Task: estimate the r²SCAN ΔSCF on r²SCAN+rVV10 geometries result for a surface Ta atom (bonded to 5 N, and to O of the adsorbate; 0.5 Å below the adsorbate-free surface's top heavy atom) beside reacted SOCl2 (split into OS (on Ta) and 2 × Cl (on Ta)) on adsorbate-free cubic-phase TaN(100) with structural distortion (adsorption density 0.65 nm⁻²) (remark: its lab check passed, but had no case like this; the thin slab distorts; the surface is metastable, as it has a lower form; the slab is probably too thin, so it may be 0.4 eV off; its calibration, in a metal, may not carry over; other products may be lower).
Answer: core-level Ta 4f7/2 binding energy (from the Fermi level, calibrated to one measured line) 24.12 eV

Task: estimate the r²SCAN ΔSCF on r²SCAN+rVV10 geometries result for a surface Ta atom (bonded to 10 Ta, and to 2 Cl of the adsorbate; 0.1 Å above the adsorbate-free surface's top heavy atom) beside the adsorbed product of the step WCl5 → WCl4* + Cl* on uncovered (110) face of tantalum (adsorption density 0.81 nm⁻²) (remark: its lab check passed, but had no case like this; the product may have lower forms).
Answer: core-level Ta 4f7/2 binding energy (from the Fermi level, calibrated to one measured line) 22.20 eV, core-level Ta 4f7/2 binding-energy shift (relative to the substrate's own line) 0.64 eV, initial-state part of the Ta 4f7/2 shift (relative to the substrate's own line) 0.73 eV and final-state (screening) part of the Ta 4f7/2 shift (relative to the substrate's own line) -0.09 eV